Calculated properties

According to rev-vdW-DF2//r2SCAN+rVV10, HBr adsorbed on α-cristobalite SiO2(101) with 4.9 F per nm² (coverage 0.61 per nm², intact) (remark: not checked against measurements) has an electronic adsorption energy ΔE_ads, exothermic negative of -0.19 eV.
According to RPBE-D3//r2SCAN+rVV10, atomic Br adsorbed on amorphous HfO2 with 6.7 OH per nm² (coverage 0.84 per nm²) (remark: not checked against measurements; the gap nearly closes, so it's sensitive to the cell and method; one small patch, and a learned potential made the glass) has an electronic adsorption energy ΔE_ads, exothermic negative of -0.90 eV and an adsorption energy relative to ½ Br2 of 0.22 eV.
At the RPBE-D3//r2SCAN+rVV10 level, hexafluorobutadiene adsorbed on Si(111), with one H on each top Si atom (coverage 0.87 per nm², intact) (remark: not checked against measurements) shows an electronic adsorption energy ΔE_ads, exothermic negative of -0.23 eV.
According to r2SCAN+rVV10, F2 adsorbate on a fluorinated α-Al2O3(0001) slab, 15.3 bridging F atoms/nm² (coverage 0.73 per nm², intact) (remark: not checked against measurements) has an electronic adsorption energy ΔE_ads, exothermic negative of -0.12 eV.